Computed values

## tetragonal Sr3Cu2Fe2O5S2 [I4/mmm]
DFT (r2SCAN) results
remark: without LO-TO splitting
maximum zone-center phonon frequency (no LO-TO splitting): 732 cm-1

## triclinic MnGa2TeSe3 [P1]
r2SCAN+rVV10 results
remark: without LO-TO splitting
maximum zone-center phonon frequency (no LO-TO splitting): 243 cm-1